r2SCAN predicts that SnAuNa (Pnma, no. 62) has a density of 8.04 g/cm³, an energy above competing phases of -36 meV/atom, a cohesive energy of 2.97 eV/atom and a states at Fermi level of 0.23 per eV per atom. r2SCAN gives Y6TeO12 (R-3, no. 148) a formation energy of -3.4 eV/atom. PBE predicts that Mo2KP2(001) surface (I4/mmm, no. 139) (differently terminated) has a surface energy of 0.7 J/m2. r2SCAN predicts that Sn2ScSr2 (Cmcm, no. 63) has a formation energy of -0.7 eV/atom.